monoclinic In3Se4 [No. 12], (110) surface plane, 11.4 Å thick layer | GGA-PBEsol | E_vac − E_F: 4.64 eV
monoclinic AgTl2CrCl6 [No. 12], (010) surface plane, 10.3 Å thick layer | GGA-PBEsol | magnetic moment: 0.30 μB/atom
MnPt2Al4 [R-3m], neutral Al interstitial, 28-atom cell | r²SCAN | maximum change in position of a host atom: 0.233 Å
Cr2Pt6B, (111) film, about 14 Å thick (on the ordered crystal's own axes), with Mo for the outermost Cr | HSE | E_vac − E_F: 5.56 eV